First-principles data

Compound; Case; Method; Remark; Result
low-density a-InGaZnO4 (ρ = 4.75 g/cm³); In atom (bonded to 5 O at 2.04 to 2.32 Å), defect-free, quenched sample 4; HSE06 on r2SCAN geometries; "such values missed their lab check, which had only other elements; a learned potential made the glass; the sign means little, as η is near 1"; quadrupole coupling C_Q of ¹¹⁵In -329 MHz
amorphous SiO2 with 4.1 OH per nm²; trichloro(cyclopentadienyl)hafnium adsorbed, 1.45 nm² cell; ωB97M-V//r2SCAN+rVV10; "not checked against measurements; one patch of a glass that a learned potential made; the slab has a lower form"; molecular adsorption energy (negative if bound) -1.29 eV